Cd₅ZnS₄Se₂ in Pmm2 by SevenNet-0 (machine-learned potential) => volume 26.3 Å³/atom
MgV₄GaC₂ in P-6m2 by DFT (LDA) => volume 12.0 Å³/atom